Simulation summary

HfN6Na2Zr3 (space group Cm, no. 8) by PBEsol -> shear modulus (Hill average) 88.17 GPa, Young's modulus (Hill average) 218.4 GPa, highest zone-centre vibration of the computed cell 659.2 cm⁻¹, energy of mixing from NaHf2N3 and NaZr2N3 in the P-3m1 structure 0.542 meV/atom, Poisson's ratio (Hill average) 0.239, longitudinal speed of sound in a polycrystal 6.352 km/s